rev-vdW-DF2 run on H2O(a) + Cl(a) → HCl(a) + OH(a) on NbSi2(10-12) (Si-terminated) (remark: not checked against measurements) finished: reaction energy (each species adsorbed separately) = 0.43 eV
rev-vdW-DF2 run on the reaction MoNCl* → MoN* + Cl* on Mo/N-terminated β-Mo2N(001) (remark: this method puts whole depositions too far uphill) finished: reaction energy (each species adsorbed separately) = 0.62 eV
r2SCAN+rVV10 run on clean ruthenium (0001) surface, inhibitor layer of 1,2,4-triazole (bound by triazole → C2H3N3*), slab cell with a surface area of 1.57 nm² (remark: this method missed its lab check on layers' densities and losses) finished: reaction energy per added molecule (from 3.8 to 4.4 per nm²) = -1.76 eV
HSE06 ΔSCF on r2SCAN+rVV10 geometries run on amorphous Si2N2O with 1.7 NH2, 3.4 OH and 3.4 NH per nm², surface Si atom (bonded to O and 2 N, and to O of the adsorbate; 2.1 Å below the adsorbate-free surface's top heavy atom) beside reacted MeCHO (turned into C2H6NO (with NH2 from the slab, on Si)), adsorbed at an areal density of 0.85/nm² (remark: its lab check passed, but had no case like this; one small patch, and a learned potential made the glass; the surface is metastable, as it has a lower form; other products may be lower) finished: core-level Si 2p3/2 binding energy (from the vacuum level of the adsorbate-free surface, calibrated to one measured line) = 107.31 eV, core-level Si 2p3/2 binding-energy shift (relative to the substrate's own line) = 0.61 eV
r2SCAN with HSE06 band edges run on tetragonal ZrO2, substitutional B on the O site (remark: an unsure finite-size correction; the host's gap may be too narrow) finished: transition level above valence band (+5/-3) = 4.42 eV, transition level below conduction band (+5/-3) = 1.29 eV
r2SCAN+rVV10 run on F2 adsorbed on silicon (100)-(2×1) terminated with one F per dimer atom, associative (non-dissociative) adsorption at 0.85 nm⁻² (remark: at best metastable, as a reacted form is lower in r2SCAN+rVV10) finished: shortest nonbonded distance from adsorbate F to surface Si = 3.00 Å, largest change in F-F bond length on adsorption = 0.020 Å
HSE06 hybrid DFT run on V_O in a-In-Ga-Zn-O (In:Ga:Zn = 5:1:3), average of 3 O sites with 2 In, 1 Ga and 1 Zn as nearest neighbors (remark: a learned potential made the glass; not checked against measurements; the RPA puts such levels lower in energy; leaves out sites that trap nothing; some of its traps are shallow in r2SCAN, and may ionise in a larger cell) finished: transition level below conduction band (+2/0) = -0.41 eV, transition level below conduction band (+2/0, with both charges kept at one site) = -0.17 eV
ωB97M-V//ωB97X-D3(BJ) run on the gas-phase dissociation Rh(CO)(PMe3)⁻ → Rh(PMe3)⁻ + CO (remark: not checked against measurements) finished: dissociation energy at 0 K = 2.43 eV
r2SCAN+rVV10 run on clean (100) surface of TiN, reaction ZrCl4 → ZrCl3* + Cl*, slab cell with a surface area of 1.16 nm² finished: Zr-Cl distance at the transition state (a bond that the reaction breaks) = 3.96 Å, lower bound on the transition state's imaginary frequency = 73 cm-1, zero-point correction to the transition-state energy (relative to the separated reactants) = 0.02 eV
r2SCAN+rVV10 run on dehydrated amorphous SiO2 with strained, exposed Si and a free OH density of 1.4 nm⁻², band of the O-H stretch of OH bonded to Si (2 modes per cell), A_cell = 1.5 nm² (remark: such values missed their lab check in r2SCAN+rVV10; one small patch, and a learned potential made the glass) finished: harmonic wavenumber of the band's lowest mode = 3846 cm-1, harmonic wavenumber of the band's highest mode = 3851 cm-1
r2SCAN+rVV10//rev-vdW-DF2 run on reaction 3 Al(CH3CH(CH2)CH3)3(g) + Ti(C6H6)2(g) → Al3Ti(s) + 2 C6H6(g) + 9 CH3C(CH2)CH3(g) + 9/2 H2(g) (remark: this method missed its lab check, putting depositions too far uphill) finished: electronic reaction energy = 5.47 eV, reaction free energy with each gas at 1 bar (200 °C) = -3.74 eV, reaction free energy with each gas at 1 bar (300 °C) = -5.39 eV, reaction free energy with each gas at 1 bar (400 °C) = -7.05 eV
DD-r2SCAN run on monoclinic InGaZnO4 [P2/m, No. 10], complex of a Zn-on-Ga antisite defect and a Zn-on-Ga antisite defect, ordered cation sublattice, most stable configuration taken separately for each charge state (remark: the supercell may bias an open shell's anisotropy; not checked against measurements) finished: lowest principal value of the elastic dipole (positive if it expands the crystal) (charge +1, Fermi level at the valence band top) = 10.7 eV, middle principal value of the elastic dipole (positive if it expands the crystal) (charge +1, Fermi level at the valence band top) = 12.9 eV, highest principal value of the elastic dipole (positive if it expands the crystal) (charge +1, Fermi level at the valence band top) = 15.1 eV
rev-vdW-DF2 run on surface reaction Ni(acac)2(ads) → Ni(acac)(ads) + acac(ads) on Ni(111), acac: acetylacetonate (remark: this method puts whole depositions too far uphill) finished: reaction energy (each species adsorbed separately) = 0.31 eV
r2SCAN+rVV10//rev-vdW-DF2 run on reaction CNH* → NH* + C* on Mo/Si-terminated tetragonal MoSi2(110) (remark: not checked against measurements) finished: reaction energy (each species adsorbed separately) = -1.32 eV
RPBE on rescaled r2SCAN geometries run on cubic IrAl [Pm-3m, No. 221], unsupported (110) film with a thickness of 2.96 nm, made, number of atomic layers N = 14 (remark: this method missed its lab check on elements' work functions) finished: work function = 4.91 eV
r2SCAN meta-GGA run on tetragonal GeO2, interstitial Cr finished: distance from the Cr atom to its nearest neighbour, O (charge +3) = 1.85 Å, distance from the Cr atom to its nearest neighbour, O (charge +2) = 1.86 Å